Computed values

r2SCAN gives the Na(Cd)–Cl(Te) pair in zincblende cadmium(II) telluride (charge 0, C3v symmetry, atom: the defect's Cl, with 1 Na and 3 Cd as neighbours) (remark: the cell may be too small) an on-site force constant (stiffest axis, with all other atoms held) of 2.58 eV/Å², an on-site force constant (middle axis, with all other atoms held) of 1.48 eV/Å² and an on-site force constant (softest axis, with all other atoms held) of 1.38 eV/Å².
DD-PBE0 on HSE06 geometries predicts that Ga on Mg's site next to Ti on Mg's site in MgO (Fm-3m) (charge -1, spin 1, about C2v symmetry, nucleus: Ti with 6 O at 2.16 to 2.28 Å, part of the defect and with the most spin) (remark: transition-metal guests' couplings missed their lab check; much of the isotropic part may be the PAW potential's error; the orbital term is left out, and may be large) has an isotropic ⁴⁷Ti hyperfine coupling a of 38.2 MHz.
ωB97M-V//r²SCAN+rVV10 gives the reaction Hf(Me2amd)2* + 2 F* → HfF2(Me2amd)2(g) (Me2amd = N,N'-dimethylacetamidinate) at the added Hf atom (originally bonded to 6 F) on HfF4(100) with one added HfF4 unit (1.52 nm² cell) (remark: not checked against measurements) a desorption energy of the etch product of 3.48 eV.
HSE06-D3(BJ)//r²SCAN+rVV10 gives the reaction AlCl3(g) → AlCl2* + Cl* (dissociative adsorption; AlCl2 goes to the N atom and Cl to the In atom) at two bonded surface atoms (bare In and bare N) on clean InN (10-10) facet (slab model with a 1.61 nm² lateral cell) (remark: not checked against measurements) an adsorption energy before reaction (negative if bound) of -4.07 eV and a reaction energy (from the separated reactants to the product) of -4.35 eV.
HSE06+D3(BJ) predicts that interstitial H near the interface of amorphous HfO2 on monolayer WSe2 (5.3 Å into the amorphous HfO2 from interface 1, bonded to 1 O at charge +1, bonded to 3 Hf at charge -1) (remark: one site in one model; one charge is only metastable; its depth differs with its charge; this method missed its lab check) has a transition level above valence band of monolayer WSe2 (+1/0) of 3.27 eV, a transition level below conduction band of monolayer WSe2 (+1/0) of -1.52 eV, a transition level above valence band of amorphous HfO2 (+1/0) of 5.61 eV and a transition level below conduction band of amorphous HfO2 (+1/0) of -0.06 eV.
r2SCAN predicts that the As(Si)–Al(Si) pair in alpha-quartz silicon dioxide (P3_221, No. 154) (overall spin moment 0 μB when the defect charge is 0, 1 μB when it is -1) (remark: one charge is never the lowest (negative U); such energies were too low in their lab check) has a vertical photoionization energy (electron release from charge -1) of 4.70 eV and a vertical emission energy if radiative (hole capture at charge -1) of 1.91 eV.
r2SCAN gives an added oxygen atom in amorphous Ti38B25N37 (in one simulation cell, at the energetically most favorable site, 1.93, 2.04 and 2.08 Å from neighboring Ti atoms) (remark: a most stable site has a host atom moved to another place, and a lower one may have been missed; a learned potential made the glass) a vibrational frequency of O in the fixed host (lowest of three modes) of 346 cm⁻¹, a vibrational frequency of O in the fixed host (middle of three modes) of 355 cm⁻¹ and a vibrational frequency of O in the fixed host (highest of three modes) of 432 cm⁻¹.
HSE06 predicts that the Zn(Ti) defect in rutile titania (overall spin moment 1 μB when the defect charge is -1, 0 μB when it is -2) (remark: one charge is never the lowest (negative U); depends on the cell's size; from an extrapolated curve; such values missed their lab check) has a relaxation energy (charge -1, from the geometry of charge -2) of 1.28 eV and a Huang Rhys factor (charge -1, from the geometry of charge -2) of 38.